DFT results

CaScAu2 (P4/mmm)
functional: r²SCAN
3d-projected electron count per Sc site in the occupied bands: 1.9
band center ε_3d − EF of occupied Sc states: -1.98 eV
5d-projected electron count per Au site in the occupied bands: 9.7
band center ε_5d − EF of occupied Au states: -4.89 eV

CaMnGe2O6 (C2/c)
functional: r2SCAN+U
3d-projected electron count per Mn site in the occupied bands: 5.2
centroid of the occupied Mn 3d PDOS (E_VBM = 0): -2.17 eV
4s-projected electron count per Ge site in the occupied bands: 0.5
centroid of the occupied Ge 4s PDOS (E_VBM = 0): -8.84 eV
4p-projected electron count per Ge site in the occupied bands: 1.0
centroid of the occupied Ge 4p PDOS (E_VBM = 0): -5.80 eV

SbAsO4 (P21/c)
functional: r²SCAN
5s-projected electron count per Sb site in the occupied bands: 1.7
centroid of the occupied Sb 5s PDOS (E_VBM = 0): -5.83 eV
5p-projected electron count per Sb site in the occupied bands: 1.3
centroid of the occupied Sb 5p PDOS (E_VBM = 0): -4.30 eV
4s-projected electron count per As site in the occupied bands: 0.5
centroid of the occupied As 4s PDOS (E_VBM = 0): -9.27 eV

YNi2Al3 (P6/mmm)
functional: r²SCAN
4d-projected electron count per Y site in the occupied bands: 2.1
band center ε_4d − EF of occupied Y states: -2.19 eV
3d-projected electron count per Ni site in the occupied bands: 8.9
band center ε_3d − EF of occupied Ni states: -1.98 eV
3p-projected electron count per Al site in the occupied bands: 2.4
band center ε_3p − EF of occupied Al states: -3.41 eV